Simulation summary

Task: estimate the PBEsol result for MnInGaTe4 in No. 82 (remark: not the ground state).
Answer: magnetization M 0.7 μB/atom

Task: estimate the r2SCAN+D3(BJ) result for 1T-VSe2 in P-3m1 (+2% uniaxial strain along [0001], other dimensions held).
Answer: magnetization M 0.4 μB/atom

Q: What does PBEsol+U give for MgVO3 in No. 63 (ε_biax = +1.6% in the (100) plane, all other strains zero)?
A: The magnetization M is 0.2 μB/atom.

Task: estimate the r2SCAN result for NbCo2Ti in No. 225.
Answer: magnetization M 0.7 μB/atom

Q: What does r2SCAN+rVV10 give for ZrWCoSi2 in No. 119?
A: The magnetization M is 0.4 μB/atom.

Task: estimate the PBEsol result for Ba3Fe2PbS9 in No. 164.
Answer: magnetization M 0.4 μB/atom

Task: estimate the PBEsol+SOC result for Ir2FeNi in I-4m2.
Answer: magnetization M 0.7 μB/atom

Q: What does PBEsol give for Sm2ZnAl in No. 123 (lattice fixed to that of Sm2ZnIn)?
A: The magnetization M is 3.0 μB/atom.